{"compound": "α-quartz SiO2(10-10) with 7.6 vicinal silanols per nm²", "system": "etch step (*O)3SiF + HF(g) → (*O)2SiF2 + *OH (HF breaking the Si-O back bond, with a neighbouring group of the surface as the proton's relay), 1.31 nm² cell", "method": "RPBE//r2SCAN+rVV10", "remark": "r2SCAN+rVV10 missed its lab check on barriers", "activation barrier relative to the adsorbed reactants [eV]": 2.25, "energy of the transition state with respect to the infinitely separated reactants [eV]": 1.95, "ΔE‡_rev [eV]": 2.05}